hydroxylated α-cristobalite SiO2(101) (single silanols, 4.9 OH/nm²), band of the symmetric C-H stretch of CH3 bonded to C (mixed with the symmetric C-H stretch of CH2 bonded to C and N; 2 modes per cell) at the reacting site after the step O-SiMe3* + SiH2(NEt2)2 → O-SiH2(NEt2)* + SiMe3(NEt2) (earlier: SiMe3(NMe2) binds at O-H and loses NMe2 as HNMe2), A_cell = 1.6 nm² | DFT-PBEsol (remark: the product may have lower forms) | mean bond length ⟨r⟩ of the stretching bonds 1.103 Å